According to r2SCAN on HSE06 geometries, a boron–fluorine defect pair (B_Ge–F_i) in zinc blende SiGe (an ordered alloy, charge -1, spin 1/2, about Cs symmetry, nucleus: Si with 4 Ge at 2.38 to 2.40 Å, 5.54 Å from the atom with the most spin, mean of 2 alike) (remark: this charge is never the stable one; probably depends on the cell's size) has an atomic spin population (Voronoi partitioning) of 0.022 electrons.
At the DD-PBE0 on HSE06 geometries level, a lutetium-for-hafnium substitution (Lu_Hf) in ferroelectric orthorhombic HfO2 (charge 0, spin 1/2, about C1 symmetry, nucleus: Hf with 7 O at 2.03 to 2.21 Å, 2.18 Å from the atom with the most spin) (remark: a lower, rearranged state exists; the defect's images may have set the spin's place; the electron may be partly the host's own) shows an atomic spin population (Voronoi partitioning) of -0.018 electrons.
According to HSE06, a gallium–hydrogen defect pair (Ga_Si–H_i) in 4H-SiC (#186) (4H polytype, charge -1, spin 1/2, on the quasi-cubic site of Si, about Cs symmetry, nucleus: Si with 4 C at 1.88 to 1.89 Å, 3.97 Å from the atom with the most spin) (remark: this charge is never the stable one) has an atomic spin population (Voronoi partitioning) of 0.016 electrons, a local s-channel spin population (PAW-sphere projection) of 0.003 electrons, an integrated p spin density inside the atomic PAW sphere of 0.009 electrons and a d-projected spin magnetization within the atom's PAW sphere of 0.001 electrons.
At the HSE06 level, a gold–indium defect pair (Au_Si–In_Si) in c-Si (charge 0, spin 1, about C3v symmetry, nucleus: Si with 4 Si at 2.35 to 2.36 Å, 5.93 Å from the atom with the most spin, mean of 6 alike) (remark: the ground state is unsure) shows an atomic spin population (Voronoi partitioning) of 0.030 electrons, a local s-channel spin population (PAW-sphere projection) of 0.002 electrons, an integrated p spin density inside the atomic PAW sphere of 0.012 electrons and a d-projected spin magnetization within the atom's PAW sphere of 0.001 electrons.